When gaseous SbClBr⁻ (triplet, anion of: bromochloroantimony) is calculated with ωB97X-D3(BJ) (remark: a ground state's spin is unsure), the stockholder (Hirshfeld) charge on Sb is -0.01 e, the stockholder (Hirshfeld) charge on Cl is -0.48 e, the stockholder (Hirshfeld) charge on Br is -0.51 e, the Hirshfeld spin population on the Sb atom is 1.78, the Hirshfeld spin population on the Cl atom is 0.11 and the Hirshfeld spin population on the Br atom is 0.11.

We ran ωB97X-D3(BJ) on gaseous SbCl2(NCO) (name: dichloro(isocyanato)antimony) and found that its stockholder (Hirshfeld) charge on Sb is 0.58 e, its Hirshfeld net atomic charge on each chlorine is -0.17 e and its Hirshfeld charge on the isocyanato ligand is -0.24 e.

We ran ωB97X-D3(BJ) on gaseous SbI2 (name: antimony diiodide) and found that its stockholder (Hirshfeld) charge on Sb is 0.21 e, its Hirshfeld net atomic charge on each iodine is -0.11 e, its Hirshfeld spin population on the Sb atom is 0.80 and its unpaired spin population on each iodine from Hirshfeld analysis is 0.10.

When gaseous SbCl2(OEt)⁻ (doublet, anion of: dichloro(ethoxo)antimony) is calculated with ωB97X-D3(BJ), the stockholder (Hirshfeld) charge on Sb is 0.25 e, the Hirshfeld net atomic charge on each chlorine is -0.47 e, the Hirshfeld charge on the ethoxy ligand is -0.32 e, the Hirshfeld spin population on the Sb atom is 0.81, the unpaired spin population on each chlorine from Hirshfeld analysis is 0.06 and the Hirshfeld spin population ρ_s(OEt) is 0.06.

When gaseous SbCl3(PH3) (name: trichloro(phosphine)antimony) is calculated with ωB97X-D3(BJ), the stockholder (Hirshfeld) charge on Sb is 0.45 e, the minimum Hirshfeld atomic charge q(Cl) is -0.20 e, the highest net charge on an individual chlorine atom from Hirshfeld population analysis is -0.17 e and the Hirshfeld (stockholder) charge on the phosphane ligand is 0.09 e.

When gaseous SbH2(NH2) (name: amidodihydridoantimony) is calculated with ωB97X-D3(BJ), the stockholder (Hirshfeld) charge on Sb is 0.27 e, the minimum q_Hirshfeld among terminal H ligands of the central Sb atom is -0.07 e, the maximum partial charge (Hirshfeld) of any monatomic H ligand on the central Sb is -0.06 e and the Hirshfeld partial charge on the amido ligand is -0.14 e.

When gaseous SbH2(NCO)⁺ (doublet, cation of: dihydrido(isocyanato)antimony) is calculated with ωB97X-D3(BJ), the stockholder (Hirshfeld) charge on Sb is 0.84 e, the Hirshfeld net atomic charge on each hydrogen is 0.06 e, the Hirshfeld charge on the isocyanato ligand is 0.03 e, the Hirshfeld spin population on the Sb atom is 0.62, the unpaired spin population on each hydrogen from Hirshfeld analysis is 0.08 and the Hirshfeld spin population on the isocyanato ligand is 0.22.

When gaseous SbOCl3⁻ (doublet, anion of: trichlorooxoantimony) is calculated with ωB97X-D3(BJ), the stockholder (Hirshfeld) charge on Sb is 0.46 e, the stockholder (Hirshfeld) charge on O is -0.51 e, the minimum Hirshfeld atomic charge q(Cl) is -0.34 e, the highest net charge on an individual chlorine atom from Hirshfeld population analysis is -0.26 e, the Hirshfeld spin population on the Sb atom is 0.31 and the Hirshfeld spin population on the O atom is 0.17.

When gaseous SbO(OH)2 (name: dihydroxooxoantimony) is calculated with ωB97X-D3(BJ), the stockholder (Hirshfeld) charge on Sb is 0.62 e, the Hirshfeld atomic charge of the terminal O on the Sb centre is -0.25 e, the Hirshfeld charge of the least positive hydroxo (OH) ligand is -0.19 e, the maximum Hirshfeld charge among the hydroxo ligands is -0.18 e, the Hirshfeld spin population on the Sb atom is 0.06 and the Hirshfeld spin population of the monatomic O ligand on the central Sb is 0.90.

We ran ωB97X-D3(BJ) on gaseous Sb(CF3)⁺ (doublet, cation of: (trifluoromethyl)antimony) and found that its stockholder (Hirshfeld) charge on Sb is 0.87 e, its Hirshfeld partial charge of the trifluoromethyl (CF₃) ligand is 0.13 e, its Hirshfeld spin population on the Sb atom is 0.95 and its Hirshfeld ρ_spin(CF3) is 0.05.

We ran ωB97X-D3(BJ) on gaseous SbO2Cl⁺ (doublet, cation of: chlorodioxoantimony) and found that its stockholder (Hirshfeld) charge on Sb is 1.09 e, its minimum Hirshfeld atomic charge q(O) is -0.23 e, its highest net charge on an individual oxygen atom from Hirshfeld population analysis is -0.02 e, its stockholder (Hirshfeld) charge on Cl is 0.16 e, its Hirshfeld spin population on the Sb atom is 0.04 and its minimum Hirshfeld spin population on any O atom is -0.02.